First-principles data

[transition-state theory on r²SCAN+rVV10 (no better than guessing on published processes)] bare Si(100), with buckled dimers (p(2×2)) versus amorphous Si2N2O with 1.7 NH2, 3.4 OH and 3.4 NH per nm², initial uptake of (tert-butyl)phosphine with no inhibitor, precursor partial pressure 10 Pa (remark: this method missed its lab check on sticking probabilities; first steps on ideal surfaces, not a film's selectivity; one patch of a glass that a learned potential made; the limits are for a further step that takes 1 s or no time; the slab has a lower form; this approach missed its lab check on selectivity; uptake on bare Si may be too low): lower-bound log10 uptake selectivity (rate on bare Si over rate on Si2N2O) at 500 °C = 10.6, lower-bound log10 uptake selectivity (rate on bare Si over rate on Si2N2O) at 600 °C = 8.6, upper bound on log10 of the ratio of the uptake rate on bare Si to that on Si2N2O at 500 °C = 15.4, upper bound on log10 of the ratio of the uptake rate on bare Si to that on Si2N2O at 600 °C = 15.3